DFT results

- orthorhombic CsZnAuTe<sub>2</sub> (Cmme): DD-RSH-CAM with spin-orbit coupling theoretical difference between the lowest direct and fundamental band gaps (E<sub>dir</sub> − E<sub>g</sub>) in DD-RSH-CAM 0.48 eV
- K2Hg2Sb2Te5Se (Pmn21): r2SCAN meta-GGA cell volume per atom 37.6 A^3/atom
- orthorhombic Fe<sub>3</sub>Ni (Cmmm): r2SCAN meta-GGA magnetic moment per atom 2.21 μB per atom
- rhombohedral ScTi<sub>2</sub>Ge<sub>2</sub>N<sub>6</sub> (R-3m): DFT (PBEsol) density 5.11 g cm⁻³, energy above the lowest-energy combination of other phases 42 meV per atom, DOS at the Fermi level 0.17 per eV per atom
- elpasolite Cs<sub>2</sub>NaScF<sub>6</sub>: r2SCAN meta-GGA density 4.35 g cm⁻³, cohesive energy of the solid 4.75 eV/atom
- cubic SrBiTi<sub>2</sub>O<sub>6</sub> (Fm-3m): r2SCAN meta-GGA bulk modulus K 189 GPa
- monoclinic AgAuS<sub>2</sub>(100) surface (C2/m): r2SCAN+rVV10 ionization energy 5.69 eV
- strontium cadmium oxide SrCdO2 (#227): HSE06 hybrid DFT theoretical direct band gap 3.68 eV